{"formula": "hexagonal Nb4GaC2P", "sg": "P-6m2", "case": "at 1.5 gigapascals", "xc": "r²SCAN", "density of states within about 0.2 eV of the Fermi energy [states/eV per atom]": 0.355}
{"formula": "monoclinic Hf3Zr2N4", "sg": "C2/m", "xc": "r²SCAN", "density of states within about 0.2 eV of the Fermi energy [states/eV per atom]": 0.342}
{"formula": "tetragonal TiMn2Fe5", "sg": "I4/mmm", "case": "(001) in-plane biaxial strain of +3%, no out-of-plane cell relaxation", "xc": "PBEsol", "remark": "doubtful: it relaxed to a cell whose proportions differ from the given one's by over 8%", "density of states within about 0.2 eV of the Fermi energy [states/eV per atom]": 1.083, "spin polarization near the Fermi level [%]": -5.02, "largest atomic spin magnetic moment [μB]": 1.834, "strain-induced change in total energy [meV per atom]": 27.41, "half-trace of the in-plane stress tensor (compression negative) [GPa]": 12.46}
{"formula": "NbV2Sn6", "sg": "C222", "xc": "revTPSS", "density of states within about 0.2 eV of the Fermi energy [states/eV per atom]": 0.595, "spin polarization near the Fermi level [%]": 20.01, "largest atomic spin magnetic moment [μB]": 1.257}
{"formula": "hexagonal VCu3", "sg": "P63/mmc", "xc": "HSE06", "remark": "not the ground state", "density of states within about 0.2 eV of the Fermi energy [states/eV per atom]": 0.338, "spin polarization near the Fermi level [%]": 0.69, "largest atomic spin magnetic moment [μB]": 2.464, "E − E(P4/mmm) [meV per atom]": -38.21}
{"formula": "tetragonal Co5CuAl4", "sg": "P4/mmm", "xc": "r²SCAN", "density of states within about 0.2 eV of the Fermi energy [states/eV per atom]": 0.589, "spin polarization near the Fermi level [%]": -54.66, "largest atomic spin magnetic moment [μB]": 1.113}
{"formula": "monoclinic Ni2Ag2Cu3Al3", "sg": "Cm", "case": "at 12 gigapascals", "xc": "MS0", "density of states within about 0.2 eV of the Fermi energy [states/eV per atom]": 0.355}
{"formula": "CaCuF6", "sg": "C2/m", "xc": "MS-PBEl", "density of states within about 0.2 eV of the Fermi energy [states/eV per atom]": 0.226, "spin polarization near the Fermi level [%]": 99.99, "largest atomic spin magnetic moment [μB]": 0.619}
{"formula": "orthorhombic Mg2Ge3", "sg": "Pnnm", "xc": "PBEsol", "density of states within about 0.2 eV of the Fermi energy [states/eV per atom]": 0.342}
{"formula": "tetragonal SrCu2Ga2", "sg": "P4/nmm", "xc": "LDA", "density of states within about 0.2 eV of the Fermi energy [states/eV per atom]": 0.485}
{"formula": "trigonal Y3TiSn2N2", "sg": "P3m1", "xc": "rev-vdW-DF2", "density of states within about 0.2 eV of the Fermi energy [states/eV per atom]": 0.470}
{"formula": "tetragonal Mn2FeNi2CoAl2", "sg": "P-4m2", "case": "same cell size and shape as Mn2FeIr2CoAl2", "xc": "TM", "density of states within about 0.2 eV of the Fermi energy [states/eV per atom]": 0.446, "spin polarization near the Fermi level [%]": 96.12, "largest atomic spin magnetic moment [μB]": 3.098}
{"formula": "tetragonal palladium difluoride", "xc": "LAK", "remark": "doubtful: a missing or small moment may come from starting with too little spin, or none", "density of states within about 0.2 eV of the Fermi energy [states/eV per atom]": 0.845}
{"formula": "hexagonal vanadium monocarbide", "sg": "P63/mmc", "case": "optimized from the NiAs prototype", "xc": "HSEsol", "density of states within about 0.2 eV of the Fermi energy [states/eV per atom]": 0.386, "average vF [10⁵ m/s]": 5.677}
{"formula": "tetragonal WPt4Ag3", "sg": "I4/mmm", "case": "same cell size and shape as WPt4Cu3", "xc": "r²SCAN", "density of states within about 0.2 eV of the Fermi energy [states/eV per atom]": 0.462}
{"formula": "tetragonal Hf5RhCo4", "sg": "P4/mmm", "xc": "r2SCAN-L", "density of states within about 0.2 eV of the Fermi energy [states/eV per atom]": 1.015}